SnCd₃Te₄ (space group I-42m, #121); PET-OMAD-S (machine-learned potential) (remark: without LO-TO splitting); highest optical phonon frequency at Γ 148 cm⁻¹
Mo₂VS₃Se₃ (space group P3m1, #156); rVV10; lowest zone-centre optic mode frequency (negative when imaginary) 22.62 cm⁻¹
Al₅Rh₄Co (space group P4/m, #83); DFT-PBEsol; bulk resistivity at room temperature 5.8 uOhm cm
ZrTe2S6 (space group C2/m), -1% biaxial strain in the (001) plane; r²SCAN+D3(BJ); lowest zone-centre optic mode frequency (negative when imaginary) -48.74 cm⁻¹